Simulation summary

amorphous InGaZnO4 of low density (5.53 g/cm³), Ga atom (bonded to 4 O; 3.00 Å from the defect) at interstitial H (charge -1; as a hydroxyl; nearest metals Zn at 2.5 Å, Ga at 2.6 Å, In at 2.7 Å, Zn at 2.8 Å and Ga at 3.0 Å); LAK on r2SCAN geometries (remark: such values missed their lab check; a learned potential made the glass; the structure isn't a minimum in HSE06; metals trap two of the electrons, and in HSE06 such forms are almost never as stable as charge +1; includes a lasting rearrangement of the glass); quadrupole coupling C_Q of ⁷¹Ga: 16.4 MHz
amorphous Ga-Zn oxide (Ga:Zn = 1:1), Ga atom (bonded to 6 O; to 5 O without the defect; 3.49 Å from the defect) at an O vacancy (charge +2; the missing O was bonded to 1 Ga and 2 Zn; nearest metals Ga at 1.8 Å, Zn at 2.1 Å, Zn at 2.2 Å, Ga at 3.2 Å and Zn at 3.5 Å); DFT (r2SCAN) (remark: such values missed their lab check; a learned potential made the glass); quadrupole coupling C_Q of ⁷¹Ga: -17.6 MHz; field-gradient asymmetry η: 0.34
amorphous oxide of In and Ga in the atomic ratio 1:2, Ga atom (bonded to 5 O; 3.28 Å from the defect) at interstitial H (charge +1; as a hydroxyl; nearest metals Ga at 2.4 Å, Ga at 2.4 Å, Ga at 2.7 Å, Ga at 2.8 Å and Ga at 3.0 Å); DFT (r2SCAN) (remark: such values missed their lab check; a learned potential made the glass; includes a lasting rearrangement of the glass); quadrupole coupling C_Q of ⁷¹Ga: -13.7 MHz; field-gradient asymmetry η: 0.57
amorphous-phase Ga₂O₃, Ga atom (bonded to 5 O; 3.93 Å from the defect) at an O vacancy holding one H (charge -1; as H on metal; the missing O was bonded to 4 Ga; nearest metals Ga at 1.9 Å, Ga at 2.1 Å, Ga at 2.2 Å, Ga at 2.3 Å and Ga at 3.2 Å); HSE06 on r2SCAN geometries (remark: such values missed their lab check; a learned potential made the glass; metals trap two of the electrons, and in HSE06 such forms are almost never as stable as charge +1); quadrupole coupling C_Q of ⁷¹Ga: 18.0 MHz
amorphous Ga-Zn oxide (Ga:Zn = 1:5), Ga atom (bonded to 4 O at 1.81 to 1.93 Å), defect-free, quenched sample 2; DFT (r2SCAN) (remark: such values missed their lab check; a learned potential made the glass); quadrupole coupling C_Q of ⁷¹Ga: -15.4 MHz; field-gradient asymmetry η: 0.29
amorphous In-Ga-Zn oxide (In:Ga:Zn = 1:4:1), Ga atom (bonded to 5 O; 3.35 Å from the defect) at an O vacancy (charge +2; the missing O was bonded to 1 In and 2 Ga; nearest metals Ga at 1.7 Å, Ga at 2.1 Å, In at 2.8 Å, Zn at 3.0 Å and Ga at 3.4 Å); DFT (r2SCAN) (remark: such values missed their lab check; a learned potential made the glass); quadrupole coupling C_Q of ⁷¹Ga: -9.3 MHz; field-gradient asymmetry η: 0.48
amorphous oxide of In and Ga in the atomic ratio 1:5, Ga atom (bonded to 5 O; 3.69 Å from the defect) at an O vacancy holding one H (charge +1; as H on metal; the missing O was bonded to 1 In and 3 Ga; nearest metals Ga at 2.0 Å, In at 2.3 Å, Ga at 2.4 Å, Ga at 2.9 Å and In at 3.6 Å); HSE06 on r2SCAN geometries (remark: such values missed their lab check; a learned potential made the glass); quadrupole coupling C_Q of ⁷¹Ga: -20.4 MHz
a-InGaZnO (In:Ga:Zn = 2:2:1), Ga atom (bonded to 4 O; 3.79 Å from the defect) at interstitial H (charge +1; as a hydroxyl; nearest metals Ga at 2.4 Å, Ga at 2.4 Å, In at 2.9 Å, In at 3.1 Å and Ga at 3.1 Å); HSE06 on r2SCAN geometries (remark: such values missed their lab check; a learned potential made the glass); quadrupole coupling C_Q of ⁷¹Ga: 12.4 MHz
a-InGaZnO (In:Ga:Zn = 2:1:1), Ga atom (bonded to 4 O at 1.83 to 1.87 Å), undefected host, quenched structure no. 7; LAK on r2SCAN geometries (remark: such values missed their lab check; a learned potential made the glass; the sign means little, as η is near 1); quadrupole coupling C_Q of ⁷¹Ga: 7.2 MHz
amorphous In-Ga-Zn oxide (In:Ga:Zn = 1:2:1), Ga atom (bonded to 5 O at 1.85 to 2.13 Å), defect-free, quenched sample 4; LAK on r2SCAN geometries (remark: such values missed their lab check; a learned potential made the glass); quadrupole coupling C_Q of ⁷¹Ga: 21.8 MHz
a-InGaZnO (In:Ga:Zn = 2:1:3), Ga atom (neighbours O at 1.83, 1.85 and 1.85 Å; H at 1.68 Å; nearest metal In at 3.04 Å; 1.68 Å from the defect) at an O vacancy holding one H (charge +1; as H on metal; the missing O was bonded to 1 In, 1 Ga and 2 Zn; nearest metals Ga at 1.8 Å, Zn at 2.0 Å, Zn at 2.4 Å, In at 2.6 Å and Zn at 3.5 Å); HSE06 on r2SCAN geometries (remark: such values missed their lab check; a learned potential made the glass); quadrupole coupling C_Q of ⁷¹Ga: -10.0 MHz; field-gradient asymmetry η: 0.53
amorphous In-Ga oxide (In:Ga = 2:1), Ga atom (bonded to 4 O; 3.91 Å from the defect) at interstitial H (charge -1; as a hydroxyl; nearest metals Ga at 2.4 Å, In at 2.5 Å, Ga at 2.6 Å, In at 2.6 Å and In at 2.7 Å); LAK on r2SCAN geometries (remark: such values missed their lab check; a learned potential made the glass; metals trap two of the electrons, and in HSE06 such forms are almost never as stable as charge +1); quadrupole coupling C_Q of ⁷¹Ga: 14.0 MHz